Computed values

PET-OMat-S (machine-learned potential) gives monoclinic Ga5AlP4As2 (#8) (remark: without LO-TO splitting) a highest optical phonon frequency at Γ of 414 cm-1.
MEAM (force field) gives rhombohedral Co7Pt6 (#166) (remark: without LO-TO splitting) a highest optical phonon frequency at Γ of 1269 cm-1.
PET-MAD-S 1.6 (machine-learned potential) gives trigonal GaB2P2Sb (#156) (remark: without LO-TO splitting) a highest optical phonon frequency at Γ of 737 cm-1.
r²SCAN predicts that Mn4ZnGaC2 (P-6m2) (remark: doubtful; without LO-TO splitting) has a highest optical phonon frequency at Γ of 617 cm-1.
PBEsol gives monoclinic InGa3AsSb3 (#8) (remark: without LO-TO splitting) a highest optical phonon frequency at Γ of 171 cm-1.
PET-MAD-S 1.6 (machine-learned potential) predicts that orthorhombic Ti2VSi2Ge (#65) (remark: without LO-TO splitting) has a highest optical phonon frequency at Γ of 371 cm-1.
PET-OMAD-S (machine-learned potential) predicts that monoclinic MgZn4Se4Te (#8) (remark: without LO-TO splitting) has a highest optical phonon frequency at Γ of 285 cm-1.
PBEsol predicts that tetragonal Ba5Zn4Ga (#123) (remark: without LO-TO splitting) has a highest optical phonon frequency at Γ of 110 cm-1.